Re_n cluster (n = 6) on silylated α-cristobalite SiO2(101) (OSiMe3 coverage 2.4 nm⁻², OH coverage 2.4 nm⁻²), lowest form found, unreacted with the surface by HSE06+D3(BJ)//r2SCAN+rVV10 (remark: the same calculation in r2SCAN+rVV10 missed its lab check; an atom lies within the surface; may include a change of the surface itself; includes the cost of raising sunken adatoms to the surface; rests on an intact structure that is metastable against reacting with the surface) → E_b/n relative to isolated adatoms (positive = attractive) 3.33 eV
adsorbed Ta cluster of size n = 2 on Si(111) whose top Si atoms each carry one H, lowest form found, including any reaction with the surface by DFT-PBEsol (remark: the same calculation in r2SCAN+rVV10 missed its lab check; it reacts with the surface, and a lower structure may well be missing) → E_b/n relative to isolated adatoms (positive = attractive) 0.51 eV
Sb_3 on clean Ta-terminated θ-TaN(0001), lowest form found, unreacted with the surface by r2SCAN+rVV10 (remark: this method missed its lab check; the program warned about an electronic state; the slab's magnetism may be an artefact) → E_b/n relative to isolated adatoms (positive = attractive) -0.10 eV, energy released per atom on forming the adsorbed cluster from free gas-phase atoms (positive if exothermic) 5.00 eV
Nb_3 cluster on α-Al2O3(0001) hydroxylated with 15.3 bridging OH per nm², lowest form found, unreacted with the surface by rev-vdW-DF2 (remark: the same calculation in r2SCAN+rVV10 missed its lab check; may include a change of the surface itself; rests on an intact structure that is metastable against reacting with the surface) → E_b/n relative to isolated adatoms (positive = attractive) 2.46 eV, E_(N−1) + E_1 − E_N (adsorbed clusters and isolated adatom) 3.42 eV, formation energy per atom with respect to bulk metal 3.41 eV
Ti_3 cluster on uncovered β-Si3N4(0001), lowest form found, including any reaction with the surface by rev-vdW-DF2 (remark: the same calculation in r2SCAN+rVV10 missed its lab check; may include a change of the surface itself; it reacts with the surface, and a lower structure may well be missing; the surface is metastable, as it has a lower form) → E_b/n relative to isolated adatoms (positive = attractive) -0.49 eV, formation energy per atom with respect to bulk metal -1.91 eV, energy released per atom on forming the adsorbed cluster from free gas-phase atoms (positive if exothermic) 7.29 eV
a 6-atom Mg cluster on hydroxylated monoclinic HfO2(-111), with 2.3 terminal OH and 2.3 bridging OH per nm², lowest form found, unreacted with the surface by DFT-PBEsol (remark: the same calculation in r2SCAN+rVV10 missed its lab check) → E_b/n relative to isolated adatoms (positive = attractive) 0.39 eV, E_(N−1) + E_1 − E_N (adsorbed clusters and isolated adatom) 0.54 eV, formation energy per atom with respect to bulk metal 0.67 eV, energy released per atom on forming the adsorbed cluster from free gas-phase atoms (positive if exothermic) 1.04 eV, energy to split into supported clusters of 4 and 2 atoms 0.30 eV, energy to split into supported clusters of 3 and 3 atoms 0.54 eV
Sn_5 cluster on a 1T-HfS2 monolayer, lowest form found, unreacted with the surface by rev-vdW-DF2 (remark: the same calculation in r2SCAN+rVV10 missed its lab check) → E_b/n relative to isolated adatoms (positive = attractive) 0.35 eV, E_(N−1) + E_1 − E_N (adsorbed clusters and isolated adatom) 0.18 eV, energy to split into supported clusters of 3 and 2 atoms 1.49 eV